crystal & case & method & remark & result \\
\hline
a-InGaZnO4 obtained at a quenching rate of 3 K ps⁻¹ & H atom (neighbours Ga at 1.63 Å (which has 3 O), In at 2.13 Å (5 O); nearest O at 2.55 and 2.68 Å) at interstitial H (charge -1; as H on metal; nearest metals Ga at 1.6 Å, In at 2.1 Å, Zn at 2.6 Å, Zn at 3.2 Å and Zn at 3.3 Å) & r²SCAN & such values missed their lab check, which had only other elements; a learned potential made the glass; usually not the lowest form at this charge; includes a lasting rearrangement of the glass & ²H C_Q 0.055 MHz; η_Q 0.43 \\
bcc Mo(211) roughened by 0.5 monolayer of its own atoms on random lattice sites & configurational average (2 samples), supercell area A = 146 Å² & r²SCAN & not checked against measurements & k∥-conserving fraction of electron reflection 0.34; interband share of electron reflection 0.44 \\
Cu_2 adsorbed on Si(100)-(2×1) with every dimer terminated as NH2–Si–Si–H and all NH2 ends on the same side of the row & lowest-energy structure found, unreacted with the surface & r2SCAN+rVV10 & this method missed its lab check; may include a change of the surface itself; an atom lies within the surface; a much lower form may have been missed; rests on an intact structure that is metastable against reacting with the surface & energy per atom relative to the bulk metal 1.45 eV; energy released per atom on forming the adsorbed cluster from free gas-phase atoms (positive if exothermic) 2.69 eV \\
4H-SiC(11-20) with all other sites capped by H & reaction SiH3* → SiH2* + H* (decomposition of an adsorbed fragment; the group's H moves to a surface C atom that is bonded to its site) at two bonded surface atoms (Si-SiH3 and bare C), in-plane supercell area 1.07 nm² & transition-state theory on RPBE//r2SCAN+rVV10 & r2SCAN+rVV10 missed its lab check on barriers & log10 of the rate constant in s⁻¹ at 1100 °C 9.0; log10 of the rate constant in s⁻¹ at 1350 °C 9.6; log10 of the rate constant in s⁻¹ at 1600 °C 10.1 \\
amorphous gallium-zinc oxide (1:5 Ga:Zn) & O atom (bonded to 1 Ga and 3 Zn; 2.89 Å from the defect) at an O vacancy holding one H (charge -1; as H on metal; the missing O was bonded to 4 Zn; nearest metals Zn at 1.7 Å, Zn at 2.1 Å, Zn at 2.2 Å, Zn at 2.7 Å and Ga at 3.1 Å) & LAK on r2SCAN geometries & such values missed their lab check; a learned potential made the glass; it may ionize in a larger cell; metals trap two of the electrons, and in HSE06 such forms are almost never as stable as charge +1; the sign means little, as η is near 1 & ¹⁷O NMR quadrupolar coupling parameter C_Q 2.38 MHz \\
ε-TaN(10-11) slab with a layer of H adatoms on its N-terminated surface & slab cell with a surface area of 1.12 nm² & optB88-vdW//rev-vdW-DF2 & not checked against measurements; lies above a mixture of thinner and denser layers in rev-vdW-DF2 & mean formation energy per adsorbate at 10.7 per nm², against H2(g) -0.66 eV \\
a-Al2O3 (7.2 OH/nm²) & reaction O-H* + MoCl5 → O-MoCl4* + HCl at a full inhibitor layer of acetic acid (bound by AcOH + OH* → C2H3O2* + H2O; 5.4 per nm²), less one molecule per cell,, in-plane cell area 1.11 nm² & HSE06-D3(BJ)//r2SCAN+rVV10 & not checked against measurements; a surface atom is drawn up, over an unknown barrier; one patch of a glass that a learned potential made; the reference layer relaxed to a lower form; the slab has a lower form; the top may be a constrained point on the way into the layer & ΔE‡ relative to the separated reactants 1.14 eV; transition-state destabilization by the inhibitor (positive if raised), inhibited minus uninhibited surface at their respective best sites 2.58 eV \\
clean Co(0001) & surface Co atom (bonded to 9 Co, and to B of the adsorbate; level with the adsorbate-free surface's top heavy atom; one of 3 alike) beside reacted BCl3 (split into BCl (on Co) and 2 × Cl (on Co)), coverage 1.19 × 10¹⁴ cm⁻² & RPBE ΔSCF on r2SCAN+rVV10 geometries & its lab check passed, but had no case like this; its calibration, in a metal, may not carry over; other products may be lower; about the mean of a spin-split line & Co 2p3/2 binding energy (referenced to the Fermi level, calibrated to one measured line) 778.19 eV \\